First-principles data

[HISS] Co2Ge in #62, (100) face, film thickness 4.9 Å: net magnetic moment = 1.13 μB/atom
[HSE06] RbKAuP in #38, neutral potassium interstitial (K_i), 32-atom supercell: calculated widest gap near the Fermi level = 1.466 eV, calculated gap between filled and empty levels = 0.000 eV
[PBEsol0] RaB2SnO6 in #148, neutral boron interstitial (B_i), 40-atom supercell (remark: doubtful: the cell's symmetry or starting geometry may have kept it from a lower structure): calculated gap between filled and empty levels = 0.000 eV
[HSEsol] Fe3CoPd2Ni6 in Pm, neutral Co-on-Pd antisite (next to 4 Fe, 6 Ni and 2 Pd), 24-atom cell (remark: doubtful: the cells may be in different spin or electronic states, so their differences needn't come from the stated change): density of states within about 0.4 eV of the Fermi level = 0.190 states/eV per atom, spin polarisation near the Fermi level = -0.36 %, net spin moment of the cell = 36.16 μB